Calculated properties

## N₂SiZn (R3m), at 5 GPa
PBE+D3(BJ) results
volume: 10.3 Å³ per atom